Task: estimate the r²SCAN+rVV10 result for trigonal Ta<sub>3</sub>Hg<sub>2</sub>Se<sub>6</sub> (No. 156).
Answer: density 9.23 g/cm³, energy above competing phases 14 meV/atom, cohesive energy 4.64 eV/atom and states at Fermi level 0.50 per eV per atom